Simulation summary

According to optB88-vdW, Co2Ir2C [P4/mmm, #123] (remark: doubtful: it includes the strain energy of another functional's geometry) has an energy of mixing from Co4C and Ir4C in the Pm-3m structure of -51.83 meV/atom.